Hf4S [P2/c], (001) surface, 11.4 Å film
functional: rMS-RPBEl
remark: doubtful: it includes the strain energy of another functional's geometry
surface energy per unit area: 1.94 J/m2

Sc2Rh4Pt2B (1 0 1) surface [I4/mmm, no. 139], t_film = 18.4 Å
functional: r2SCAN
surface energy per unit area: 2.20 J/m2

NbFeB4 [P6/mmm, no. 191], neutral Nb vacancy (V(Nb)), 24-atom supercell, elemental reference states
functional: MS0
remark: doubtful: it includes the strain energy of another functional's geometry
energy of formation: 2.91 eV

Pt9Sn2Sb [P4/mmm, no. 123], substitutional Al impurity at the Pt site (Al(Pt)) (site 2 of 4), 1 of 18 replaced
functional: PBEsol
lattice constant c: 12.53 angstrom
average bond length at the dopant site (12 nearest neighbors): 2.808 angstrom
volumetric strain based on volume per atom: 0.942 %

Cd2OS [Cm]
functional: PBEsol
calculated HOMO-LUMO gap: 0.057 eV
calculated largest E_g near the Fermi energy: 0.207 eV

MgPd2Ag [P4/mmm, no. 123]
functional: PBEsol
D(E) averaged from about 0.4 eV below to about 0.4 eV above E_F: 0.384 states/eV per atom

Ni8Sb [I4/mmm, no. 139]
functional: HSE12s
calculated energy gap: 0.00 eV

low cristobalite (SiO2), (0 0 1) face, t_film = 8.8 Å
functional: optB88-vdW
valence band maximum below the vacuum level: 8.30 eV
expt.: SiO2 (amorphous): ionisation energy 9.4 eV

Ti2W2CrMoCo10 [Imm2, no. 44]
functional: PBEsol
magnetic moment: 0.14 μB/atom

Pd2Au2AgCu2 [C2/m, no. 12]
functional: BEEF-vdW
ΔH_f: -0.09 eV atom⁻¹

HfSb2 [I4/mcm, no. 140], substitutional Ti impurity at the Hf site (Ti(Hf)), 1 of 8 replaced
functional: HSE06
D(E) averaged from about 0.4 eV below to about 0.4 eV above E_F: 0.230 states/eV per atom

Np2NSb (11-20) surface [R-3m, no. 166], t_film = 8.3 Å
functional: LDA
remark: doubtful: it includes the strain energy of another functional's geometry
surface energy per unit area: 1.40 J/m2